Calculated properties

| Formula | System | Method | Remark | Soft-mode frequency along the b axis [cm^-1] |
|---|---|---|---|---|
| perovskite CaTiO3 with 2 Y for Ti and 1 O vacancy in 8 formula units | lowest arrangement found, stress-free, space group P1, pseudocubic axes a ≤ b ≤ c | DFT-LDA | the same calculation in r2SCAN+rVV10 missed its lab check; the cell is polar, so this may be a frozen ferroelectric's response | 118 |